Q: What does RPBE give for CoCO3 (R-3c)?
A: The largest local spin magnetic moment μ_spin is 2.626 μ_B.

Task: estimate the PW91 result for MnHfSr2O6 (P4/mmm) (+2.4% equibiaxial strain in (001)) (remark: not the ground state).
Answer: largest local spin magnetic moment μ_spin 2.703 μ_B

Task: estimate the PBE+U result for LiGeVO4 (Cmcm).
Answer: largest local spin magnetic moment μ_spin 1.890 μ_B

Q: What does PBE+U give for VBaN2O8 (C2/m)?
A: The largest local spin magnetic moment μ_spin is 1.070 μ_B.